- Al8 Co1 Sc2 in P4/mmm, neutral Al self-interstitial, 33-atom supercell, referenced to the pure elements: MS1 (remark: doubtful: it includes the strain energy of another functional's geometry) formation enthalpy 1.47 eV
- Ca1 Ni1 O8 Pt3 in R-3m, neutral vacant O site (next to 1 Ni and 2 Pt), 26-atom supercell, referenced to the pure elements: PBEsol formation enthalpy 2.59 eV
- As2 Ba2 Ca2 O1 in I4/mmm, neutral Ca antisite on the Ba site, 35-atom supercell, referenced to the pure elements: PBEsol formation enthalpy 0.15 eV
- Pt4 Sb1 Sr1 Zn1 in P-1, neutral vacant Pt site (4-fold site), 42-atom supercell, referenced to the pure elements: HSE06 (remark: doubtful: it includes the strain energy of another functional's geometry) formation enthalpy 0.67 eV
- ordered Ga0.25Al0.75N in P-1, neutral vacant N site (site 2 of 5), 32-atom supercell, referenced to the pure elements: MS0 (remark: doubtful: it includes the strain energy of another functional's geometry) formation enthalpy 5.79 eV
- Au1 Pt5 Zn2 in Pbam, neutral vacant Au site, 32-atom supercell, referenced to the pure elements: SevenNet-l3i5 (machine-learned potential) formation enthalpy 1.01 eV
- PZO in Imma, neutral Pb antisite on the Zr site, 30-atom supercell, referenced to the pure elements: r2SCAN formation enthalpy 8.29 eV
- Au2 Ba1 Mg1 Zn2 in C2/m, neutral O interstitial defect, 24-atom supercell, referenced to the pure elements: MS-B86bl (remark: doubtful: it includes the strain energy of another functional's geometry) formation enthalpy -2.87 eV